Formula  Symmetry  System  Functional  Remark  Result
Mn$_4$Ti$_6$ZrHf  I4/mmm  P = 15 GPa  HSE  -  theoretical band gap 0.00 eV
ordered Zn$_{0.25}$Cd$_{0.75}$Te  Pm$\bar{3}$m  -  WC  -  DOS near E$_F$ (about ±0.2 eV) 0.582 states/eV per atom
CHBr$_3$  P6$_3$  P = 3 GPa  HSE06+D3  doubtful  directional harmonic mean hole mass ⟨1/m$_h$*⟩⁻¹ 0.987 mₑ
CoI3  C2/m  +1.6% uniaxial strain along [010], other dimensions held  r²SCAN+rVV10  -  mean distance to the closest neighbouring atom 2.597 Å; minimum first-shell distance around I 2.592 Å; maximum first-shell I–neighbour separation r$_{max}$ 2.611 Å